Computed values

## elemental silicon (Si), substitutional Al atom adjacent to a single vacancy (Al_Si–V_Si), charge 0, spin 1/2, about C2h symmetry, nucleus: Si with 4 Si at 2.35 to 2.36 Å, 3.96 Å from the atom with the most spin, mean of 4 alike
PBEsol on HSE06 geometries results
remark: sensitive to the k-mesh; the isotropic part lacks core polarization
isotropic ²⁹Si hyperfine coupling a: -6.00 MHz
axial ²⁹Si hyperfine coupling b (A∥ = a + 2b): -2.75 MHz

## 4H-SiC in P63mc, interstitial Fe, 4H polytype, charge -1, spin 1/2, about C1 symmetry, nucleus: Si with 4 C at 1.87 to 1.95 Å and 1 Fe at 2.25 Å, 2.25 Å from the atom with the most spin
DD-PBE0 on HSE06 geometries results
remark: the isotropic part lacks core polarization
isotropic ²⁹Si hyperfine coupling a: 9.60 MHz
axial ²⁹Si hyperfine coupling b (A∥ = a + 2b): -0.99 MHz

## beta-trisilicon tetranitride, Ti at the Si position adjacent to an interstitial H atom (Ti_Si–Hᵢ), charge -2, spin 1/2, about Cs symmetry, nucleus: Si with 4 N at 1.67 to 1.82 Å and 1 H at 1.75 Å, 2.84 Å from the atom with the most spin, mean of 2 alike
DD-PBE0 on HSE06 geometries results
remark: the isotropic part lacks core polarization
isotropic ²⁹Si hyperfine coupling a: -11.1 MHz
axial ²⁹Si hyperfine coupling b (A∥ = a + 2b): -0.89 MHz

## quartz (silicon dioxide) in No. 154, interstitial Pt atom (Ptᵢ), charge +1, spin 1/2, about C2 symmetry, nucleus: Si with 4 O at 1.59 to 1.67 Å, 2.78 Å from the atom with the most spin, mean of 2 alike
PBEsol on HSE06 geometries results
remark: the isotropic part lacks core polarization
isotropic ²⁹Si hyperfine coupling a: 3.11 MHz
axial ²⁹Si hyperfine coupling b (A∥ = a + 2b): -0.40 MHz

## disilicon dinitride oxide (Si₂N₂O) in No. 36, Si vacancy (V_Si), charge -1, spin 1/2, about C1 symmetry, nucleus: Si with 2 O at 1.66 to 1.81 Å and 3 N at 1.81 to 2.01 Å, part of the defect, 3.55 Å from the atom with the most spin
DD-PBE0 on HSE06 geometries results
remark: this charge is never the stable one; the isotropic part lacks core polarization
isotropic ²⁹Si hyperfine coupling a: 0.32 MHz
axial ²⁹Si hyperfine coupling b (A∥ = a + 2b): -0.31 MHz